Calculated properties

[r²SCAN] CaGa2Se4 [Fddd], (113) surface: specific surface energy = 0.43 J/m²
[r²SCAN] pyrochlore O7Sm2Ti2, (110)-oriented surface: specific surface energy = 1.22 J/m²
[r²SCAN] B4Y [P4/mbm, no. 127], (111)-oriented surface: specific surface energy = 2.09 J/m²
[r²SCAN] AsMnNi [Pnma, no. 62], (111)-oriented surface: specific surface energy = 1.05 J/m²